tetragonal Ba₂HfO₄ [I4/mmm]; r²SCAN; effective mass of electrons: 0.56 m₀